{"compound": "the gas-phase reaction GeH3(NCO) → GeH3 + NCO", "method": "ωB97M(2)//PBE0-D3(BJ)", "remark": "not checked against measurements", "bond dissociation enthalpy (BDE) at 298 K [kJ mol⁻¹]": 412.6}
{"compound": "amorphous In-Ga-Zn oxide (In:Ga:Zn = 5:1:6)", "system": "In atom (bonded to 5 O; 3.27 Å from the defect) at interstitial H (charge -1; as H on metal; nearest metals In at 1.9 Å, Zn at 1.9 Å, Zn at 3.0 Å, In at 3.1 Å and In at 3.3 Å)", "method": "HSE06 on r2SCAN geometries", "remark": "such values missed their lab check, which had only other elements; a learned potential made the glass; usually not the lowest form at this charge", "¹¹⁵In NQCC (C_Q) [MHz]": -103}
{"compound": "the gas-phase reaction ZrCl2(NMe2)2 → ZrCl(NMe2)2 + Cl", "method": "ωB97M-V//PBE0-D3(BJ)", "remark": "not checked against measurements", "bond dissociation enthalpy (BDE) at 298 K [kJ mol⁻¹]": 509.1, "reaction Gibbs free energy at 298 K and 1 bar [kJ mol⁻¹]": 471, "reaction Gibbs free energy at 500 K and 1 bar [kJ mol⁻¹]": 444, "reaction Gibbs free energy at 700 K and 1 bar [kJ mol⁻¹]": 417}
{"compound": "monoclinic O2Zr", "space_group": "P2_1/c", "system": "complex formed by an O self-interstitial and Ge at the Zr position, charge 0, on the O site with 4 Zr at 2.15 to 2.27 Å, atom: O with 1 O at 1.44 Å, 1 Ge at 1.91 Å and 2 Zr at 2.26 to 2.66 Å, part of the defect", "method": "HSE06 ΔSCF on r2SCAN geometries", "remark": "such values missed their lab check", "O 1s core-level binding energy shift relative to the average over O sites in the perfect crystal [eV]": 2.94}
{"compound": "vacant O site near the boundary between non-crystalline HfO2 and non-crystalline In3GaZn2O8", "system": "1.2 Å into the amorphous HfO2 from interface 2, total charge 0, reaction: the O vacancy + H2 → 2 H on its cations", "method": "hybrid DFT (HSE06)", "remark": "one path at one site in one model; an end point may not be fully relaxed; may include a change elsewhere in the stack; not checked against measurements", "ΔEFS vs. neutral site + H2(g) [eV]": -0.17}
{"compound": "I(ads) on IrAl(110), Al/Ir-terminated", "method": "detailed balance with unit sticking on RPBE//rev-vdW-DF2", "remark": "the same calculation in rev-vdW-DF2 missed its lab check on binding energies", "log10 of the rate constant for desorption in s⁻¹ at 200 °C": -10.4, "log10 of the rate constant for desorption in s⁻¹ at 300 °C": -6.2, "log10 of the rate constant for desorption in s⁻¹ at 400 °C": -3.2}
{"compound": "Bi-doped tetragonal (P42/nmc) ZrO2 with Bi on 12.5% of cation sites and compensating vacancies on 3.12% of O sites", "system": "zero pressure, one Zr28Bi4O62 SQS", "method": "DFT (LDA)", "remark": "the same calculation in r2SCAN+rVV10 missed its lab check; the tetragonal cell is distorted, and is tetragonal only on average", "⟨ε^S⟩, static relative permittivity": 37.1, "minimum principal value of the static relative permittivity tensor at fixed strain": 26.0, "intermediate principal static κ at fixed strain": 38.5, "maximum principal value of the clamped static dielectric tensor (constant strain)": 46.8}
{"compound": "reduced-density amorphous InGaZnO4 (ρ = 4.75 g cm⁻³)", "system": "O atom (bonded to 1 In, 2 Ga and 1 Zn; 2.86 Å from the defect) at interstitial H (charge -1; as H on metal; nearest metals Ga at 1.6 Å, Ga at 3.3 Å, Zn at 3.5 Å, Zn at 3.5 Å and Ga at 3.6 Å)", "method": "DFT (r2SCAN)", "remark": "such values missed their lab check; a learned potential made the glass; usually not the lowest form at this charge; includes a lasting rearrangement of the glass", "NQCC C_Q for ¹⁷O [MHz]": 2.41, "ηQ": 0.54}
{"compound": "adatom-reconstructed clean Ge(111)-2×2", "system": "reaction GeH4(g) → GeH3* + H* (dissociative adsorption; GeH3 goes to the Ge rest atom and H to the Ge adatom) at an adatom and the nearest rest atom (bare Ge and bare Ge), periodic surface cell, 1.66 nm²", "method": "r2SCAN+rVV10", "new Ge-Ge bond length in the product [Å]": 2.42, "product-state bond length of the newly formed H–Ge bond [Å]": 1.55}
{"compound": "initially bare (100) surface of TiN after replacing 5.6 N per nm² with 3 F each", "system": "0.71 nm^2 surface supercell", "method": "r2SCAN+rVV10", "remark": "a rebuilt layer, which a real surface needn't reach", "nbb,broken per simulation cell": 4}
{"compound": "diamond cubic Si", "space_group": "Fd-3m", "system": "Pt on Si's site next to a vacancy of Si, charge -2, atom: Si with 3 Si at 2.37 to 2.46 Å and 1 Pt at 2.56 Å, 2.0 Å from the defect", "method": "r2SCAN ΔSCF", "remark": "such values missed their lab check; one k-point can split like atoms by about 0.3 eV; the frozen core may make Si's shifts 10 to 20% too large", "Si 2p core-level shift relative to the perfect crystal [eV]": -0.53, "initial-state contribution to the Si 2p core-level shift relative to the perfect crystal [eV]": -0.36, "final-state contribution to the Si 2p core-level shift relative to the perfect crystal [eV]": -0.17}
{"compound": "hydroxylated α-cristobalite SiO2(101) (single silanols, 4.9 OH/nm²)", "system": "reaction O-GaMe2* + H → O-GaMe(CH2)* + H2 (hydrogen abstraction by a radical; following O-H* + GaMe3 → O-GaMe2* + CH4; the grafted Ga is bonded to one O and one OH of the surface), slab area 1.63 nm² per cell", "method": "r2SCAN+rVV10", "H-H distance at the transition state (a bond that the reaction forms) [Å]": 0.92, "saddle-point distance R(C···H) of the bond broken in the reaction [Å]": 1.37, "saddle-point imaginary-mode frequency (lower bound) [1/cm]": 1091}
{"compound": "calcium interstitial in hydrogenated SiCN glass, 39 at.% hydrogen", "system": "EF halfway between the valence and conduction band edges", "method": "HSE06 on r2SCAN geometries", "remark": "not checked against measurements; the glass is a bond-switching model; no lower charge was tried", "charge state with the lowest formation energy [e]": 0.00}
{"compound": "free-standing wz-AlN(10-10) (bulk space group P6_3mc, thickness of 2 cation layers)", "system": "nothing adsorbed on either face", "method": "one-shot HSE06 on r2SCAN+rVV10 orbitals and geometries", "remark": "not checked against measurements; it may have no barrier to the lower form; only metastable; the k-mesh can miss a band edge", "electron affinity (EA) based on the bulk conduction band edge, averaged over the top and bottom surfaces [eV]": 1.18}
{"compound": "gaseous Mg(NMe2)(OH)", "system": "name: (dimethylamido)(hydroxo)magnesium", "method": "ωB97X-D3(BJ)", "ZPVE [eV]": 2.539}
{"compound": "rearranged form of amorphous Si3N4 with F and NH, after replacing 0.9 N per nm² by 3 F each", "system": "1.16 nm^2 surface supercell", "method": "HSE06//r2SCAN+rVV10", "remark": "one patch of a glass that a learned potential made", "vacuum-referenced VBM of the slab's upper half [eV]": -7.48, "conduction band minimum of the slab's upper half relative to vacuum [eV]": -2.20}